1. NdYbS₃ (Cmcm): r²SCAN electron occupation of the 5d subshell per neodymium atom 1.8, electron occupation of the 5d subshell per ytterbium atom 1.9, electron occupation of the 4f subshell per ytterbium atom 13.3, band center ε_4f − EF of occupied Yb states -1.57 eV, electron occupation of the 3p subshell per sulfur atom 4.7, band center ε_3p − EF of occupied S states -1.95 eV
2. PbMn₃(PO₄)₃ (Imma): r2SCAN+U electron occupation of the 3p subshell per phosphorus atom 1.0, P 3p-band center vs. VBM (occupied states) -6.34 eV, electron occupation of the 2p subshell per oxygen atom 5.1, O 2p-band center vs. VBM (occupied states) -4.19 eV
3. Li2AgSnF8 (Cmmm): r²SCAN electron occupation of the 4d subshell per silver atom 9.3, Ag 4d-band center vs. VBM (occupied states) -2.12 eV, electron occupation of the 5s subshell per tin atom 0.5, Sn 5s-band center vs. VBM (occupied states) -7.14 eV, electron occupation of the 5p subshell per tin atom 0.7, Sn 5p-band center vs. VBM (occupied states) -4.86 eV
4. BaSnAs₂ (I4̄2d): r2SCAN+rVV10 electron occupation of the 5p subshell per barium atom 6.0, Ba 5p-band center vs. VBM (occupied states) -14.16 eV, electron occupation of the 5s subshell per tin atom 1.3, Sn 5s-band center vs. VBM (occupied states) -8.64 eV, electron occupation of the 5p subshell per tin atom 2.3, electron occupation of the 4s subshell per arsenic atom 1.7
5. Ni15Zn4Ga (P4/mmm): r²SCAN electron occupation of the 3d subshell per nickel atom 8.9, band center ε_3d − EF of occupied Ni states -1.89 eV, electron occupation of the 3d subshell per zinc atom 10, band center ε_3d − EF of occupied Zn states -7.26 eV, electron occupation of the 4s subshell per gallium atom 1.3, band center ε_4s − EF of occupied Ga states -7.56 eV
6. vacancy-ordered double perovskite Cs₂TeCl₆: r2SCAN+rVV10 electron occupation of the 5p subshell per cesium atom 6.0, Cs 5p-band center vs. VBM (occupied states) -6.68 eV, electron occupation of the 5s subshell per tellurium atom 2.0, Te 5s-band center vs. VBM (occupied states) -10.50 eV, electron occupation of the 5p subshell per tellurium atom 2.6, electron occupation of the 3p subshell per chlorine atom 5.5
7. C₂H₁₈CdN₂O₁₂S₂ (P1̄): r2SCAN+rVV10 electron occupation of the 2p subshell per nitrogen atom 3.9, N 2p-band center vs. VBM (occupied states) -6.69 eV, electron occupation of the 1s subshell per hydrogen atom 0.5, H 1s-band center vs. VBM (occupied states) -6.16 eV, electron occupation of the 4d subshell per cadmium atom 10, Cd 4d-band center vs. VBM (occupied states) -5.59 eV
8. Zr4Ti2Ga3N3 (C2/c): r²SCAN electron occupation of the 4p subshell per gallium atom 2.3, band center ε_4p − EF of occupied Ga states -2.74 eV, electron occupation of the 2p subshell per nitrogen atom 4.1, band center ε_2p − EF of occupied N states -5.42 eV
9. Ti₃GaN (Pm3̄m): r²SCAN electron occupation of the 3d subshell per titanium atom 2.8, band center ε_3d − EF of occupied Ti states -2.29 eV, electron occupation of the 4s subshell per gallium atom 1.2, band center ε_4s − EF of occupied Ga states -7.49 eV, electron occupation of the 4p subshell per gallium atom 2.7, band center ε_4p − EF of occupied Ga states -2.89 eV
10. Sc₅Si₃ (P6₃/mcm): r²SCAN electron occupation of the 3d subshell per scandium atom 1.8, band center ε_3d − EF of occupied Sc states -1.66 eV, electron occupation of the 3p subshell per silicon atom 3.4, band center ε_3p − EF of occupied Si states -2.38 eV
11. ScMo₂Al (P4mm): r²SCAN electron occupation of the 3d subshell per scandium atom 1.9, band center ε_3d − EF of occupied Sc states -1.72 eV, electron occupation of the 4d subshell per molybdenum atom 5.3, band center ε_4d − EF of occupied Mo states -2.24 eV, electron occupation of the 3p subshell per aluminum atom 2.3, band center ε_3p − EF of occupied Al states -2.78 eV
12. Ni₉Sn₂S₂ (I4̄m2): r²SCAN electron occupation of the 3p subshell per sulfur atom 4.6, band center ε_3p − EF of occupied S states -6.01 eV
13. WPO₅ (P2₁2₁2₁): r2SCAN+U electron occupation of the 5d subshell per tungsten atom 3.3, W 5d-band center vs. VBM (occupied states) -5.69 eV, electron occupation of the 3p subshell per phosphorus atom 1.0, P 3p-band center vs. VBM (occupied states) -7.81 eV, electron occupation of the 2p subshell per oxygen atom 4.8, O 2p-band center vs. VBM (occupied states) -5.46 eV
14. huntite-type DyAl₃(BO₃)₄: r²SCAN electron occupation of the 2p subshell per oxygen atom 5.0, O 2p-band center vs. VBM (occupied states) -2.97 eV
15. La₂AgZn₄Ge₃ (P4̄m2): r²SCAN electron occupation of the 3d subshell per zinc atom 9.9, band center ε_3d − EF of occupied Zn states -7.94 eV, electron occupation of the 4s subshell per germanium atom 1.5, band center ε_4s − EF of occupied Ge states -9.11 eV, electron occupation of the 4p subshell per germanium atom 3.6, band center ε_4p − EF of occupied Ge states -3.21 eV
16. C₂₀H₃₀MnN₁₆O₄S₂ (P1̄): r2SCAN+rVV10 electron occupation of the 2p subshell per nitrogen atom 3.0, N 2p-band center vs. VBM (occupied states) -5.60 eV, electron occupation of the 1s subshell per hydrogen atom 0.7, H 1s-band center vs. VBM (occupied states) -6.99 eV, electron occupation of the 3p subshell per sulfur atom 4.3, S 3p-band center vs. VBM (occupied states) -2.79 eV
17. Sr₁₆V₈O₃₁ (P1): r2SCAN+U electron occupation of the 3d subshell per vanadium atom 3.0, V 3d-band center vs. VBM (occupied states) -3.77 eV, electron occupation of the 2p subshell per oxygen atom 5.2, O 2p-band center vs. VBM (occupied states) -3.78 eV
18. Rb2PdF6 (P63mc): r²SCAN electron occupation of the 4p subshell per rubidium atom 6.0, Rb 4p-band center vs. VBM (occupied states) -7.32 eV, electron occupation of the 4d subshell per palladium atom 7.6, Pd 4d-band center vs. VBM (occupied states) -3.13 eV, electron occupation of the 2p subshell per fluorine atom 5.6, F 2p-band center vs. VBM (occupied states) -2.28 eV
19. ZrPd3Si3 (Cmcm): r²SCAN electron occupation of the 4d subshell per zirconium atom 3.2, band center ε_4d − EF of occupied Zr states -2.57 eV, electron occupation of the 4d subshell per palladium atom 9.3, band center ε_4d − EF of occupied Pd states -4.21 eV, electron occupation of the 3p subshell per silicon atom 2.8, band center ε_3p − EF of occupied Si states -4.31 eV
20. C7H8N2O2 (P-1): r2SCAN+rVV10 electron occupation of the 2p subshell per nitrogen atom 3.5, N 2p-band center vs. VBM (occupied states) -5.66 eV
21. TlSbO3 (P-31c): r2SCAN+rVV10 electron occupation of the 5p subshell per antimony atom 1.1, Sb 5p-band center vs. VBM (occupied states) -5.32 eV, electron occupation of the 2p subshell per oxygen atom 5.0, O 2p-band center vs. VBM (occupied states) -3.32 eV
22. Y₂Cu₃ZnGa₄ (P4̄m2): r²SCAN electron occupation of the 4s subshell per gallium atom 1.2, band center ε_4s − EF of occupied Ga states -6.70 eV, electron occupation of the 4p subshell per gallium atom 2.7, band center ε_4p − EF of occupied Ga states -2.84 eV
23. Na₂Sn(OH)₆ (R3̄): r2SCAN+rVV10 electron occupation of the 1s subshell per hydrogen atom 0.3, H 1s-band center vs. VBM (occupied states) -4.86 eV
24. La5Ir2AuIn2 (P4/mbm): r²SCAN electron occupation of the 5d subshell per lanthanum atom 2.1, band center ε_5d − EF of occupied La states -2.35 eV, electron occupation of the 4f subshell per lanthanum atom 0.2, band center ε_4f − EF of occupied La states -2.00 eV, electron occupation of the 5d subshell per iridium atom 7.9, band center ε_5d − EF of occupied Ir states -2.71 eV